LAK ΔSCF on r2SCAN geometries gives a Zn atom (neighbours O at 1.98, 2.02 and 2.04 Å; H at 1.67 Å; nearest metal Zn at 2.86 Å; 1.67 Å from the defect) at an O vacancy holding one H (charge -1; as H on metal; the missing O was bonded to 1 Ga and 3 Zn; nearest metals Zn at 1.5 Å, Ga at 1.7 Å, Zn at 2.0 Å, Zn at 2.3 Å and Ga at 3.4 Å) in a-In–Ga–Zn–O with cation ratio In:Ga:Zn = 1:3:6 (remark: not checked against measurements; a learned potential made the glass; metals trap two of the electrons, and in HSE06 such forms are almost never as stable as charge +1; without the cell's charged background, about 0.2 eV higher per unit of positive charge) an EB(Zn 2p) − ⟨EB(Zn 2p, defect-free film)⟩ of 0.46 eV.

HSE06 ΔSCF on r2SCAN geometries gives a Zn atom (neighbours O at 1.93, 1.98, 2.23 and 2.36 Å; H at 1.69 Å; nearest metal Zn at 2.74 Å; 1.69 Å from the defect) at interstitial H (charge -1; as H on metal; nearest metals Zn at 1.7 Å, Zn at 1.7 Å, Zn at 2.8 Å, Zn at 3.1 Å and Ga at 3.2 Å) in a-GaZnO (Ga:Zn = 1:1) (remark: not checked against measurements; a learned potential made the glass; usually not the lowest form at this charge; without the cell's charged background, about 0.2 eV higher per unit of positive charge) an EB(Zn 2p) − ⟨EB(Zn 2p, defect-free film)⟩ of -0.02 eV.

r2SCAN ΔSCF gives a Zn atom (neighbours O at 1.87, 1.89 and 2.01 Å; nearest metal Zn at 3.18 Å; 2.47 Å from the defect) at an O vacancy (charge +2; the missing O was bonded to 1 In, 1 Ga and 2 Zn; nearest metals Ga at 2.3 Å, Zn at 2.3 Å, Zn at 2.5 Å, In at 2.6 Å and Zn at 3.1 Å) in a-In–Ga–Zn–O with cation ratio In:Ga:Zn = 3:2:1 (remark: not checked against measurements; a learned potential made the glass; without the cell's charged background, about 0.2 eV higher per unit of positive charge) an EB(Zn 2p) − ⟨EB(Zn 2p, defect-free film)⟩ of 0.80 eV.

HSE06 ΔSCF on r2SCAN geometries predicts that a Zn atom (with a share of the trapped electrons; neighbours O at 1.95, 1.95 and 2.07 Å; nearest metal In at 2.68 Å; 1.95 Å from the defect) at an O vacancy (charge 0; the missing O was bonded to 2 In and 2 Zn; nearest metals In at 1.2 Å, Zn at 2.0 Å, In at 2.5 Å, Zn at 2.7 Å and Zn at 3.6 Å) in a-InZnO (In:Zn = 1:5) (remark: not checked against measurements; a learned potential made the glass) has an EB(Zn 2p) − ⟨EB(Zn 2p, defect-free film)⟩ of -0.06 eV.